Computed values

crystal, symmetry, functional, remark, ΔHf [eV per atom]
orthorhombic Co1 Ir1 Nb1 Ru1, Pmmm, optB88-vdW, -, -0.35
orthorhombic Ge7 Sn1, Pmm2, PBEsol, -, 0.02
trigonal Hg5 Mn1 Se2 Te4, P3m1, vdW-DF-cx, not the ground state; doubtful: it includes the strain energy of another functional's geometry, -0.04
tetragonal La1 Mo10 Sc1, I4/mmm, PBEsol, -, 0.16